{"compound": "α-cristobalite SiO₂(101) surface with 4.9 single silanol groups per nm²", "system": "band of the Mo-N stretch of NH bonded to Mo and N (one mode per cell) at the reacting site after the step O-MoCl4* + N2H4 → O-MoCl3(NHNH2)* + HCl (earlier: MoCl5 binds at O-H and loses Cl as HCl), 1.6 nm² cell", "method": "r²SCAN+rVV10", "remark": "such values missed their lab check in r2SCAN+rVV10; the product may have lower forms", "vibrational frequency in the harmonic approximation [cm-1]": 513, "ω_harm (D in place of H) [cm-1]": 474}
{"compound": "clean Mo(110) surface", "system": "band of the antisymmetric Si-C stretch of CH3 bonded to Mo and Si (one mode per cell) at the reacting site before the step Cl* + SiMe3* → SiMe3Cl (earlier: SiMe3Cl dissociates at its bond to Cl), 1.1 nm² cell", "method": "PBEsol", "remark": "such values missed their lab check in r2SCAN+rVV10", "vibrational frequency in the harmonic approximation [cm-1]": 637}
{"compound": "otherwise H-covered Si(110)", "system": "band of the antisymmetric Ge-H stretch of GeH3 bonded to Ge (2 modes per cell) at the reacting site after the step Ge2H6(g) → GeH3* + GeH3* (at two bonded surface atoms (bare Ge and bare Ge)), 1.3 nm² cell", "method": "rev-vdW-DF2", "remark": "the product may have lower forms", "harmonic band position averaged over modes with intensities as weights [cm-1]": 2054}
{"compound": "β-Si3N4(0001) with 6.0 NH2 and 6.0 NH per nm²", "system": "band of the symmetric C-H stretch of CH3 bonded to C (2 modes per cell) at the reacting site before the step N-Hf(NH2)(NEtMe)2* + NH3 → N-Hf(NH2)2(NEtMe)* + HNEtMe (earlier: Hf(NEtMe)4 binds at N-H and loses NEtMe as HNEtMe, then NH3 replaces the grafted group's NEtMe with NH2, releasing HNEtMe), 1.5 nm² cell", "method": "rev-vdW-DF2", "remark": "such values missed their lab check in r2SCAN+rVV10", "harmonic band position averaged over modes with intensities as weights [cm-1]": 2926}
{"compound": "clean Ru(0001) surface", "system": "band of the C-O stretch of O bonded to C and Ru (the higher in wavenumber of 2 such; one mode per cell) at the reacting site after the step W(CO)6 → W(CO)5* + CO*, 1.0 nm² cell", "method": "rev-vdW-DF2", "remark": "such values missed their lab check in r2SCAN+rVV10; the product may have lower forms", "vibrational frequency in the harmonic approximation [cm-1]": 1519}
{"compound": "bare amorphous InGaZnO4", "system": "band of the Al-O stretch of O bonded to Al, Ga and Zn (mixed with the Ga-O stretch of O bonded to Al, Ga and Zn; skeletal bend at Zn bonded to five O; one mode per cell) at the reacting site before the step AlMe2* → AlMe* + Me* (earlier: AlMe3 monomer dissociates at its bond to Me), 1.2 nm² cell", "method": "rev-vdW-DF2", "remark": "such values missed their lab check in r2SCAN+rVV10; one small patch, and a learned potential made the glass", "vibrational frequency in the harmonic approximation [cm-1]": 837}
{"compound": "TiN(111), with a full layer of NH in the places of the next N", "system": "band of the bend of NH bonded to three Ti (the 3rd highest in wavenumber of 3 such; 11 modes per cell), 0.9 nm² cell", "method": "PBEsol", "remark": "such values missed their lab check in r2SCAN+rVV10; an idealized termination", "harmonic band position averaged over modes with intensities as weights [cm-1]": 487}
{"compound": "clean Rh(111) surface", "system": "band of the C-H stretch of CH bonded to two C and Rh (the lower in wavenumber of 2 such; one mode per cell) at the reacting site after the step RuCp2 → Ru(C5H5)* + C5H5*, 1.0 nm² cell", "method": "PBEsol", "remark": "such values missed their lab check in r2SCAN+rVV10; the product may have lower forms", "vibrational frequency in the harmonic approximation [cm-1]": 3042}
{"compound": "cubic InP", "space_group": "F4̄3m, #216", "system": "(P_{In} + P_{In}) complex, charge 0, C1 symmetry, local vibrational mode: the highest of 15 found about its light atoms", "method": "HSE06 at r²SCAN's lattice", "remark": "further local modes may be missing", "harmonic frequency calculated in the 64-atom host supercell with one k-point [cm-1]": 451}
{"compound": "hexagonal GaN", "system": "(S_{N} + V_{Ga}) complex, charge -1, C1 but nearly Cs symmetry, local vibrational mode: the 4th highest of 4, in a phonon gap", "method": "r2SCAN", "remark": "its lab check passed, but had no case like this", "vibrational frequency in the harmonic approximation [cm-1]": 351}
{"compound": "Ir(111) with 0.25 ML of O in fcc hollows, (2×2)", "system": "band of the skeletal bend at CH bonded to two C and Ir (mixed with the skeletal bend at Ir bonded to two C and 9 Ir; bend of CH bonded to two C and Ir; the highest in wavenumber of 4 such; 2 modes per cell) at the reacting site after the step RuCp2 → Ru(C5H5)* + C5H5*, 1.0 nm² cell", "method": "PBEsol", "remark": "such values missed their lab check in r2SCAN+rVV10; the product may have lower forms", "harmonic band position averaged over modes with intensities as weights [cm-1]": 754}
{"compound": "HfO₂", "space_group": "Pca2₁, #29", "system": "(C_{O} + C_{O}) complex, charge -1, at a 4-fold site of O, C1 symmetry, local vibrational mode: the 2nd highest of 2, an asymmetric Hf-C-Hf stretch", "method": "PBEsol at r²SCAN's lattice", "remark": "its lab check passed, but had no case like this; may lie within the host's longitudinal optical band", "vibrational frequency in the harmonic approximation [cm-1]": 802}
{"compound": "OH-terminated α-Al₂O₃(0001) with 15.3 bridging OH nm⁻²", "system": "band of the O-H stretch of hydrogen-bonded OH bonded to two Al (the lower in wavenumber of 2 such; one mode per cell) at the reacting site after the step O-H* + O-HfCl3* → (O)2HfCl2* + HCl (earlier: HfCl4 binds at O-H and loses Cl as HCl), 1.4 nm² cell", "method": "PBEsol", "remark": "such values missed their lab check in r2SCAN+rVV10; the product may have lower forms", "vibrational frequency in the harmonic approximation [cm-1]": 3396}
{"compound": "W(110) with a (2×1) half-layer of O in threefold hollows", "system": "band of the antisymmetric W-O stretch of O bonded to Si and three W (the lower in wavenumber of 2 such; one mode per cell) at the reacting site after the step SiMe3(NMe2) → SiMe3* + NMe2*, 1.1 nm² cell", "method": "PBEsol", "remark": "such values missed their lab check in r2SCAN+rVV10; the product may have lower forms", "vibrational frequency in the harmonic approximation [cm-1]": 339}
{"compound": "cubic BAs", "space_group": "F4̄3m, #216", "system": "(C_{As} + C_{As}) complex, charge 0, Cs symmetry, local vibrational mode: the 3rd highest of 12 found about its light atoms", "method": "r2SCAN", "remark": "the structure may be metastable in r2SCAN; a nearby empty level may soften the modes too much; further local modes may be missing", "vibrational frequency in the harmonic approximation [cm-1]": 877, "harmonic frequency calculated in the 64-atom host supercell with one k-point [cm-1]": 894, "harmonic frequency with both ¹²C atoms of the defect replaced by ¹³C [cm-1]": 857}
{"compound": "HfZrO₄", "space_group": "Pc, #7", "system": "(Ti_{Hf} + Hᵢ) complex, polar orthorhombic phase, Hf and Zr in alternate (001) planes, charge 0, C1 symmetry, local vibrational mode: the highest of 3, mainly a stretch of O-H", "method": "r2SCAN", "vibrational frequency in the harmonic approximation [cm-1]": 3616, "harmonic vibrational frequency of the deuterated defect (H → D) [cm-1]": 2629, "¹⁸O-labelled mode wavenumber in the harmonic approximation (label replacing one ¹⁶O at 0.97 Å from the H of the defect) [cm-1]": 3604}
{"compound": "3C-SiC", "system": "(B_{Si} + C_{Si}) complex, 3C polytype, charge 0, Cs symmetry, local vibrational mode: the highest of 6, mostly of atoms other than the defect's C and B, in a phonon gap", "method": "HSE06 at r²SCAN's lattice", "remark": "its lab check passed, but had no case like this", "vibrational frequency in the harmonic approximation [cm-1]": 722}
{"compound": "saturated GaAs(110) with one Ga–OH bond per topmost Ga and one As–H bond per topmost As", "system": "band of the O-H stretch of OH bonded to Ga (the lower in wavenumber of 2 such; one mode per cell) at the reacting site after the step O-H* + SiMe3(NMe2) → O-SiMe3* + HNMe2, 1.4 nm² cell", "method": "PBEsol", "remark": "the product may have lower forms", "vibrational frequency in the harmonic approximation [cm-1]": 3490}
{"compound": "bare m-ZrO₂(1̄11)", "system": "band of the symmetric Si-C stretch of CH3 bonded to Si (one mode per cell) at the reacting site after the step SiMe3(NMe2) → SiMe3* + NMe2*, 1.3 nm² cell", "method": "rev-vdW-DF2", "remark": "such values missed their lab check in r2SCAN+rVV10; the product may have lower forms", "vibrational frequency in the harmonic approximation [cm-1]": 603}
{"compound": "C", "space_group": "Fd3̄m, #227", "system": "(Al_{C} + N_{C}) complex, charge -2, Cs symmetry, local vibrational mode: the only one", "method": "PBEsol at r²SCAN's lattice", "harmonic frequency calculated in the 96-atom host supercell with one k-point [cm-1]": 1520}
{"compound": "cassiterite (SnO₂)", "system": "Si_{Sn}, charge 0, D2h symmetry, local vibrational mode: the highest of 3, mostly of atoms other than the defect's Si, in a phonon gap", "method": "PBEsol at r²SCAN's lattice", "remark": "its lab check passed, but had no case like this", "vibrational frequency in the harmonic approximation [cm-1]": 430}
{"compound": "wurtzite AlN", "space_group": "P6₃mc, #186", "system": "(B_{Al} + Nᵢ) complex, charge -1, Cs symmetry, local vibrational mode: the 2nd highest of 3", "method": "PBEsol at r²SCAN's lattice", "vibrational frequency in the harmonic approximation [cm-1]": 969}
{"compound": "rhombohedral LaAlO₃", "space_group": "R3̄c, #167", "system": "(N_{O} + Sr_{La}) complex, charge +2, C1 symmetry, further mode above the host's phonon bands: the highest of 3, largest on an O with 2 Al and 3 La as neighbours", "method": "r2SCAN", "vibrational frequency in the harmonic approximation [cm-1]": 860}
{"compound": "alpha-SnO", "space_group": "P4/nmm", "system": "K on Sn's site next to interstitial H, charge 0, C1 but nearly Cs symmetry, local vibrational mode: the 3rd highest of 3, a bend or wag of H across its bond to O", "method": "r2SCAN", "remark": "the structure may be metastable in r2SCAN", "vibrational frequency in the harmonic approximation [cm-1]": 785, "harmonic vibrational frequency of the deuterated defect (H → D) [cm-1]": 577, "¹⁸O-labelled mode wavenumber in the harmonic approximation (label replacing one ¹⁶O at 0.98 Å from the H of the defect) [cm-1]": 783}
{"compound": "CuAu-I ordered InGaAs₂", "space_group": "P4̄m2, #115", "system": "(Si_{In} + Zn_{Ga}) complex, In and Ga in alternate (001) planes (the real alloy is mostly random), charge 0, C1 symmetry, local vibrational mode: the 3rd highest of 3", "method": "PBEsol at r²SCAN's lattice", "harmonic frequency calculated in the 64-atom host supercell with one k-point [cm-1]": 341}
{"compound": "hydroxylated hexagonal La₂O₃(0001) surface with 10.0 OH/nm²", "system": "band of the bend of OH bonded to two La and Mo (the lower in wavenumber of 2 such; one mode per cell) at the reacting site after the step O-H* + MoO2Cl2 → O-MoO2Cl* + HCl, 1.2 nm² cell", "method": "PBEsol", "remark": "such values missed their lab check in r2SCAN+rVV10; one of several forms of this termination; the product may have lower forms", "vibrational frequency in the harmonic approximation [cm-1]": 855}